Calculated properties

At the PBEsol level, Ta3V intermetallic in No. 10 (under biaxial strain of +1.6% in the (001) plane) shows an electronic DOS in a window of about ±0.2 eV centered on the Fermi energy of 1.482 states/eV per atom, an energy difference ΔE with respect to the unstrained lattice of 6.517 meV per atom and a mean biaxial stress (tension positive) of 3.634 GPa.
According to PBEsol, Pb3SnHf2O9 in P4/mmm (on the lattice of Pb3SnTi2O9) has a mean nearest-neighbour distance of 2.144 Å and a Hf-site bond length averaged over the 6 nearest neighbours of 1.991 Å.
At the PW91+SOC level, a sheet of InTe (indium telluride) shows an electron affinity (EA) of 3.68 eV.
According to PBE, ZrGeO4 in P-4m2 has an E_form of -2.24 eV per atom.